Formula & Space group & Method & Remark & Maximum zone-center phonon frequency (no LO-TO splitting) [cm^-1] \\
\hline
rhombohedral GeSi$_4$C$_5$ & R3m & SevenNet-l3i5+D3(BJ) (machine-learned potential) & without LO-TO splitting & 907 \\